DFT results

Within rVV10, Co₄GeIn₃ (space group Pmmm) is found to have a DOS within ~0.4 eV of EF of 0.654 states/eV per atom, a near-EF spin polarization of -7.27 % and a largest atomic spin magnetic moment of 0.758 μB.